Calculated properties

Within PBEsol+SOC, VNbSc₂Si₂ [P-4m2] is found to have a DOS near E_F (about ±0.4 eV) of 0.823 states/eV per atom and a maximum magnitude of the site-projected orbital moment of 0.001 Bohr magnetons.

Within GGA-PBEsol, WMo₅Nb₂Ta₄ [I4/mmm] is found to have a DOS near E_F (about ±0.4 eV) of 0.705 states/eV per atom, a VRH shear modulus G of 86.21 GPa, an E_VRH of 231.4 GPa, a highest Γ-point phonon frequency of the simulation cell of 254.9 cm-1, an enthalpy of mixing ΔH_mix from the P4/mmm end members Ta₂NbMo₃ and Ta₂NbW₃ of 0.768 meV per atom and a VRH Poisson's ratio of 0.342.

Within LDA, ZrHf₂C [C2/m] is found to have a DOS near E_F (about ±0.4 eV) of 0.853 states/eV per atom.

Within OFR2, TiZr₄HfN₆ [P4mm] is found to have a DOS near E_F (about ±0.4 eV) of 0.358 states/eV per atom.

Fe3N2 [I4/mmm] (+1.5% uniaxial strain along [100]) was studied in rev-vdW-DF2 (remark: not the ground state), where its DOS near E_F (about ±0.4 eV) equals 1.192 states/eV per atom and its largest local magnetic moment (spin contribution) equals 2.465 Bohr magnetons.

Ta4TeSe7 [P3m1] was studied in LDA, where its DOS near E_F (about ±0.4 eV) equals 0.519 states/eV per atom.

CrMo2Fe6Si3 [Immm] was studied in vdW-DF-cx, where its DOS near E_F (about ±0.4 eV) equals 0.920 states/eV per atom, its spin polarization P close to the Fermi level equals 68.00 % and its largest local magnetic moment (spin contribution) equals 1.463 Bohr magnetons.

Within HSEsol, Ti2V2NiZn [I-4m2] is found to have a DOS near E_F (about ±0.4 eV) of 0.667 states/eV per atom.

Ag₅Pt [P2/m] was studied in MS1, where its DOS near E_F (about ±0.4 eV) equals 0.275 states/eV per atom.

WHf₃Se₅Te₃ [P3m1] was studied in r2SCAN+rVV10, where its DOS near E_F (about ±0.4 eV) equals 0.283 states/eV per atom.

InSrO₃ [Pm-3m] was studied in r²SCAN, where its DOS near E_F (about ±0.4 eV) equals 0.724 states/eV per atom and its highest Γ-point phonon frequency of the simulation cell equals 714.9 cm-1.

TaNiCu4 [F-43m] was studied in LDA, where its DOS near E_F (about ±0.4 eV) equals 0.492 states/eV per atom.

Within LDA, FeMn4 [I4/m] (at 4 GPa) is found to have a DOS near E_F (about ±0.4 eV) of 1.176 states/eV per atom and a largest local magnetic moment (spin contribution) of 1.614 Bohr magnetons.

In₅N₂PSb₂ [Cm] was studied in HSE06, where its DOS near E_F (about ±0.4 eV) equals 0.061 states/eV per atom.

HfIr3 [Pm-3m] was studied in TM, where its DOS near E_F (about ±0.4 eV) equals 0.693 states/eV per atom.

Within LDA, PtNbTa₂S₈ [Pmm2] is found to have a DOS near E_F (about ±0.4 eV) of 0.538 states/eV per atom.